{"compound": "Co0.75Zn0.25PtF6", "space_group": "R-3", "system": "random alloy", "method": "r2SCAN+U", "formation energy [eV/atom]": -1.91}
{"compound": "Ag4Mg2ScY(0001) surface", "space_group": "R-3m, #166", "system": "Ag-terminated, with Mg beneath", "method": "r2SCAN meta-GGA", "work function [eV]": 3.60}
{"compound": "FeEr3Si3(2 0 -1) surface", "space_group": "C2/m, #12", "system": "Er-terminated, with Er2Si beneath", "method": "r2SCAN meta-GGA", "outer atoms move out from slab middle (Er) [Å]": -0.17}
{"compound": "double perovskite NbInCa2O6(0 0 1) surface", "system": "Ca2O2-terminated, with 2 O beneath, from the bulk band edges", "method": "HSE06 hybrid DFT", "ionization potential [eV]": 5.85}